Within r2SCAN+SOC, Bi substituting for Sn (site 1 of 3) in Sn5HgSe6 in C2/m (1 in 15) is found to have a density of states within about 0.4 eV of the Fermi level of 0.263 states/eV per atom.

TiMo$_2$Si$_6$ in C222, orthorhombic was studied in LDA (remark: doubtful: it includes the strain energy of another functional's geometry), where its energy of formation equals -0.6 eV per atom.

Neutral Br$_{\mathrm{Cl}}$ in SrClBr in P4/nmm, tetragonal (simulation box of 24 atoms) was studied in HSE06, where its theoretical widest gap near the Fermi level equals 5.458 eV and its theoretical gap between filled and empty levels equals 5.458 eV.

Within PBEsol, Li substituting for Pb (site 2 of 5) in Pb5Sn2Se2Te5 in Cm (1 in 15) is found to have a substitution energy of -0.5 eV.